First-principles data

Na6Bi2SC4O16 in Fd-3 by revM06 -> theoretical E_g (direct) 0.748 eV
K4AuH3 in Fmmm by HSE06 -> theoretical E_g (direct) 2.787 eV
C16F8I2 in P2_1/c, at a pressure of 4 GPa by DD-r2SCANH -> theoretical E_g (direct) 3.499 eV
α-Y2Si2O7 in P-1, -0.5% uniaxial strain along [001] by B3PW91 -> theoretical E_g (direct) 6.988 eV
Fr2NiF6 in Fm-3m by MN12-SX -> theoretical E_g (direct) 5.101 eV, median optical transition energy 14.79 eV
Al4BPAs4 in Imm2 by HSE06 -> theoretical E_g (direct) 1.412 eV
SrSbO3 in C2/m by HSE06 -> theoretical E_g (direct) 2.719 eV, median optical transition energy 7.295 eV
Ca2Ga2O5 in Ima2, -2% (001) biaxial strain by HSEsol -> theoretical E_g (direct) 4.192 eV